Calculated properties

amorphous phase of In-Ga-Zn-O with 1:1:2 cation stoichiometry, O atom (neighbours In at 2.04 Å (which has 5 O), In at 2.12 Å (6 O), In at 2.23 Å (6 O), Zn at 2.25 Å (5 O); 3.05 Å from the defect) at an O vacancy (charge +2; the missing O was bonded to 2 In, 1 Ga and 1 Zn; nearest metals In at 2.3 Å, Zn at 2.5 Å, Ga at 2.8 Å, In at 2.8 Å and Ga at 3.0 Å); DFT-r2SCAN (remark: such values missed their lab check; a learned potential made the glass); quadrupole coupling C_Q of ¹⁷O: -3.73 MHz; field-gradient asymmetry η: 0.55
hydroxyl-covered hexagonal La2O3(0001) bearing 10.0 OH groups per square nanometer, F atom (bonded to Mo, and to La of the surface; accepting 2 H bonds from O) of intact adsorbed MoF6, surface coverage 0.83 nm⁻²; r2SCAN on r2SCAN+rVV10 geometries (remark: one of several forms of this termination; the surface is metastable, as it has a lower form; a bond of the surface opens); Bader charge of F (ground state): -0.71 e
Co-Al compound CoAl (Pm-3m), under uniaxial strain perpendicular to (100), in-plane lattice parameters fixed; DFT-r2SCAN (remark: run without spin, though a magnetic state lies lower at the highest stress); true tensile stress (at 18% tensile strain): 30.2 GPa; true tensile stress (at 21% tensile strain): 32.2 GPa; true tensile stress (at 24% tensile strain): 33.6 GPa; true tensile stress (at 27% tensile strain): 34.8 GPa
diamond (C), Sn_C-H_i pair, M_tot = 0 μ_B at q = +1, M_tot = 1 μ_B at q = 0; DD-r2SCAN (remark: the pair isn't bound at some charges; one vibration describes it poorly; such values missed their lab check); Huang Rhys factor (charge +1, from the geometry of charge 0): 13; effective phonon energy (charge +1, along the +1/0 configuration coordinate): 131 meV; Huang Rhys factor (charge 0, from the geometry of charge +1): 7.7; effective phonon energy (charge 0, along the +1/0 configuration coordinate): 109 meV; emission width at 0 K (hole capture at charge 0): 0.24 eV
initially clean TiN(100) in which N is replaced by 2 O, 5.6 per square nanometre, recoil ejection of TiO from the surface, kick along the outward normal to the group TiO as a whole with ligands that it shared with its neighbours, which has 1 Ti-N, 3 Ti-O and 1 O-Ti bonds to the surface and whose Ti is outermost, 0.71 nm² cell at 0 K, one trajectory after a recoil of 13.4 eV; r2SCAN molecular dynamics; largest displacement in the slab (as the TiO comes clear): 0.89 Å
alpha-Al2O3, Ca_Al-F_O pair, charge +1, spin 1/2, about C1 symmetry, nucleus: Ca with 5 O at 2.07 to 2.30 Å and 1 F at 2.10 Å, part of the defect, 4.06 Å from the atom with the most spin; DFT-HSE06 (remark: the sign means little, as η is near 1); quadrupole coupling eQVzz/h of ⁴³Ca: 3.47 MHz; field-gradient asymmetry η: 0.98
interstitial Ta in amorphous Ta40W35Si25, atom relaxed after insertion at the largest voids, unweighted mean over sites; RPBE on r2SCAN geometries (remark: not checked against measurements; a learned potential made the glass; the glass settled further at some sites; an estimate, as the glass settled further at some sites); solution energy (against bulk Ta): 1.19 eV
Ga-Zn-O in the amorphous phase (Ga:Zn at. ratio 1:2), O atom (bonded to 2 Ga and 1 Zn at 1.84 to 2.02 Å), quenched sample no. 7, free of defects; HSE06 on r2SCAN geometries (remark: such values missed their lab check; a learned potential made the glass); quadrupole coupling C_Q of ¹⁷O: 4.82 MHz
H elimination from adsorbed cyclo[C(CH2)CHCHCHCH] to cyclo[C(CH2)CCHCHCH]* and H* on the D0₂₃-ZrAl3(110) surface terminated by Al; rev-vdW-DF2 (remark: this method missed its lab check); activation barrier from the adsorbed reactant: 1.28 eV; energy of the transition state relative to the gas-phase reactant: -0.70 eV
In-Zn-O in the amorphous phase (In:Zn at. ratio 1:5), mean spectrum of 8 random O atoms, defect-free quenched configuration #1, spectral broadening 1 eV, measured ZnO peak used as the energy calibration standard; LAK with a full core hole on r2SCAN geometries (remark: such values missed their lab check; a learned potential made the glass); onset of the O K-edge absorption (where the cross-section reaches 0.25 Mb): 531.83 eV; centroid of the O K-edge absorption (over 528 to 548 eV): 538.47 eV; peak energy of the O K-edge absorption (the only peak): 534.7 eV
aqueous Zr-O scission with the HF/H3O⁺ pair as the etchant (Zr(OH)F2-OZr(OH)3 cluster for ZrO2), extra explicit H2O: 3, etchant: 1 mol/L, preassociated, pathway: metal binds incoming ligand first; ωB97M-V/C-PCM//B3LYP-D4 (remark: this method missed its lab check; the metal has fewer neighbors than in many solids, so may react far more easily than its film; the metal may hold too few waters; ωB97M-V's barriers on metals are below measured ones; forms with a further bridge, which can be much lower, were left out); Gibbs energy barrier at 25 °C (largest rise from the reactants or any minimum reached first): 48.2 kJ/mol; log10 of the Eyring rate per bond in s⁻¹ (25 °C, 1 mol/L of preassociated etchant): 4.4
gaseous WOBr4, name: tetrabromooxotungsten; G0W0@ωB97X-D3(BJ)//ωB97X-D3(BJ) (remark: not checked against measurements); binding energy of occupied level 13 (counted from the highest, with levels of like energy grouped): 29.7 eV
C2H5 adsorbed on ethylbenzene-precovered Ru(0001) (1.3 PhEt/nm²), 1.59 nm² cell, PhEt: ethylbenzene; optB88-vdW//rev-vdW-DF2 (remark: the same calculation in rev-vdW-DF2 missed its lab check on clean surfaces; the clean surface's cell may differ in width); change in adsorption energy from the clean surface (positive if weaker): 0.17 eV
In-Ga-O in the amorphous phase (In:Ga at. ratio 2:1), O atom (bonded to 3 In; 2.90 Å from the defect) at an O vacancy holding one H (charge +1; as H on metal; the missing O was bonded to 2 In and 1 Ga; nearest metals Ga at 1.9 Å, In at 2.3 Å, In at 2.6 Å, In at 3.2 Å and In at 3.4 Å); LAK on r2SCAN geometries (remark: such values missed their lab check; a learned potential made the glass); quadrupole coupling C_Q of ¹⁷O: 3.91 MHz
aluminum nitride AlN, Si_Al-N_i pair, charge +1, spin 1/2, about Cs symmetry, nucleus: Al with 5 N at 1.85 to 2.20 Å, 2.2 Å from the atom with the most spin, mean of 2 alike; DFT-HSE06; quadrupole coupling eQVzz/h of ²⁷Al: 12.3 MHz; field-gradient asymmetry η: 0.41; net spin on the atom (in its Voronoi cell): 0.018 electrons; net s spin on the atom (in its PAW sphere): 0.002 electrons; net p spin on the atom (in its PAW sphere): 0.002 electrons; net d spin on the atom (in its PAW sphere): 0.008 electrons
LiF(100), ligand transfer F* + GaCl3 → Cl* + GaFCl2, which hands Cl to a top Li atom (originally bonded to 5 F), 1.18 nm² cell; RPBE//r2SCAN+rVV10 (remark: not checked against measurements); adsorption energy before reaction (negative if bound): -0.35 eV; reaction energy (from the separated reactants to the separated products, in the surface's lowest form found): 0.78 eV
clean W(110) single-crystal surface, ordered monolayer of the carboxylic acid C12H24O2 (R-COOH → RCOO* + ½ H2, R = undecyl), coverage 4.04 molecules nm⁻², 2 per surface cell; optB88-vdW on rev-vdW-DF2 geometries (remark: this kind of calculation missed its lab check; such changes were mostly too negative; noisy by about 0.05 eV; a carboxylate has bent over, and binds through its carbon too); change in work function on coating: -1.48 eV
uncovered (111) face of platinum, Ga atom (in C2H6Ga; bonded to 2 C, and to 3 Pt of the surface) of the adsorbed product of the step GaMe3 → GaMe2* + Me*, surface coverage 0.94 nm⁻²; r2SCAN on r2SCAN+rVV10 geometries (remark: the program warned about the relaxation's electronic state; the product may have lower forms); Bader charge of Ga (ground state): 1.11 e; Bader charge of Ga (with the core hole, counting its charge): 1.23 e; adsorbate's gain of Bader electrons with the core hole (which overstates the charge transfer): 0.79
hydroxylated α-cristobalite SiO2(101) (single silanols, 4.9 OH/nm²), band of the Si-O stretch of OH bonded to Hf and Si (mixed with the torsion of OH bonded to Si; 2 modes per cell) at the reacting site before the step Hf-O-H* + Zr(NMe2)4 → Hf-O-Zr(NMe2)3* + HNMe2 (earlier: HfCl4 binds at O-H and loses Cl as HCl, then H2O replaces the grafted group's Cl with OH, releasing HCl (three times)), 1.6 nm² supercell; rev-vdW-DF2; mean length of the stretching bonds: 1.682 Å
interstitial O near the interface of Al2O3 on GaN(0001), 2.9 Å into the amorphous Al2O3 from interface 2, the N face, (000-1), of GaN against Al2O3, bonded to 2 Al + 1 O at charge 0, bonded to 4 Al at charge -2, Fermi level at the VBM of GaN, against O2 molecules; HISS (remark: one site in one model; its depth differs with its charge; not checked against measurements); formation energy (charge -1): 2.54 eV; formation energy (charge -2): 3.64 eV
In2O3:F (Ia-3, [F] = 4.8×10²⁰ cm⁻³, 1.04% of O sites), neutral dopants in a periodic supercell, undoped r2SCAN lattice parameters, without SOC; DFT-r2SCAN (remark: the same calculation in HSE06 missed its lab check); calculated change in the band gap (undoped host with as many electrons in jellium): -0.009 eV; rise of the absorption edge (undoped host with as many electrons in jellium): 0.846 eV; optical effective mass (undoped host with as many electrons in jellium): 0.329 m_e; unscreened plasma energy (undoped host with as many electrons in jellium): 1.41 eV
parallel-plate capacitor of wurtzite-type AlN(0001) with both Pt(111) plates grounded, 8 cation planes thick, fcc Pt strained to fit the film, abrupt single-domain model, with 1/3 N removed for each outermost cation at its top interface, at the bottom electrode; PBEsol on r2SCAN+rVV10 geometries (remark: the same calculation in r2SCAN+rVV10 missed its lab check; an electrode reconstructed; includes any change in the interface's bonding); change in the electron barrier on polarization switching (pointing away from the electrode minus toward it): 0.01 eV
further Br atom added to Mo(321) with an existing Br coverage of 7.2 atoms nm⁻², 1.11 nm² surface supercell; r2SCAN+rVV10//rev-vdW-DF2 (remark: the same calculation in rev-vdW-DF2 missed its lab check on clean surfaces); adsorption energy (negative if bound): -3.48 eV; change in adsorption energy from the clean surface (positive if weaker): 0.99 eV
C on Si's site near the interface of nitrided SiO2 on the polar faces of 4H-SiC, 0.7 Å into the 4H-SiC from interface 1, the Si face, (0001), of 4H-SiC against nitrided SiO2; TASK (remark: one site in one model; shallow levels aren't counted); stable charge with the Fermi level at the VBM of 4H-SiC: 1 e; stable charge with the Fermi level at the CBM of 4H-SiC: -2 e
In-Ga-O in the amorphous phase (In:Ga at. ratio 1:2), Ga atom (bonded to 5 O; 2.39 Å from the defect) at interstitial H (charge +1; as a hydroxyl; nearest metals Ga at 2.4 Å, In at 2.6 Å, In at 2.7 Å, In at 2.9 Å and Ga at 3.1 Å); DFT-r2SCAN (remark: not checked against measurements; a learned potential made the glass; without the cell's charged background, about 0.2 eV higher per unit of positive charge; with the core hole its sign may differ); initial-state Ga 1s binding-energy shift (relative to its element's mean in the defect-free film): -0.04 eV; initial-state Ga 1s binding-energy shift (relative to the same atom without the defect): 0.17 eV
4H-SiC (P63mc), Re on Si's site, 4H polytype, hexagonal (h) Si site, charge +1, 2 unpaired electrons, no free-carrier scattering, 1e20 defects/cm³, 300 K, relaxation-time approximation; r2SCAN + T-matrix and Boltzmann transport (remark: this method missed its lab check on dopants that give free carriers; the defect's scattering is probably a little low; leaves out scattering by the defect's spin or reorientation); phonon frequency (below which 50% of the heat is carried): 5.8 THz; phonon mean free path (below which 50% of the heat is carried): 120 nm
tungsten-doped anatase TiO2 (I41/amd), 3.12% Ti-site substitution, 9.1×10²⁰ cm⁻³, neutral dopants in a periodic supercell, undoped r2SCAN lattice parameters, without SOC; TASK on r2SCAN geometries (remark: not checked against measurements); Fermi level above the conduction band edge (undoped host with as many electrons in jellium): 0.434 eV
the gas-phase abstraction Rh(EtCp)(CO)2 + F → Rh(cyclo[C(CHCH3)CHCHCHCH])(CO)2 + HF; PW6B95-D3(BJ)//ωB97X-D3(BJ) (remark: the same calculation in ωB97M-V missed its lab check on transition metals' reaction enthalpies); reaction enthalpy at 298 K: -201.7 kJ/mol
Si, Au_Si-H_i pair, energetically preferred configuration in each charge state; DD-r2SCAN (remark: the spin is unsure); relaxation volume (charge 0): 6.3 Å³; slope of the formation energy with tensile biaxial strain in the (001) plane (charge 0, minimum over orientations): -106 meV/%; slope of the formation energy with tensile biaxial strain in the (001) plane (charge 0, maximum over orientations): -21 meV/%; slope of the formation energy with tensile strain under uniaxial stress along [110] (charge 0, minimum over orientations): -90 meV/%; slope of the formation energy with tensile strain under uniaxial stress along [110] (charge 0, maximum over orientations): -3 meV/%
monoclinic HfO2, La_Hf-Cu_i pair, M_tot = 1 μ_B at q = +1, M_tot = 0 μ_B at q = 0; DFT-HSE06; mass-weighted displacement ΔQ between the charge states (+1/0): 6.60 amu^½ Å; largest displacement of an atom between the charge states (+1/0): 0.68 Å
beta-Ga2O3, point defect Fe_Ga, charge -1, spin 2, on the Ga site with 6 O at a mean 2.00 Å, about Cs symmetry, nucleus: Ga with 4 O at 1.80 to 1.88 Å, 3.28 Å from the atom with the most spin, mean of 2 alike; DD-PBE0 on HSE06 geometries (remark: rough, as it's sensitive to the k-mesh; the isotropic part lacks core polarization); isotropic ⁶⁹Ga hyperfine coupling a: 2.05 MHz; axial ⁶⁹Ga hyperfine coupling b (A∥ = a + 2b): 0.46 MHz
ZnSnO3 (amorphous), reaction Zn-O + H2O → Zn-OH + H-O of one molecule with one Zn-O bond, 2 Å Zn–O bond, the one site taken for a low TS, attacked Zn neighbours 4 O, leaving O neighbours 2 Zn and 1 Sn, 97° and 125° to the bond, FS; r2SCAN+rVV10 (remark: a learned potential made the glass; other bonds change too); distance from the attacked Zn to the leaving O: 2.92 Å; distance from the attacked Zn to the molecule's O: 1.92 Å; distance from the molecule's O to the transferred H: 1.39 Å; distance from the leaving O to the transferred H: 1.06 Å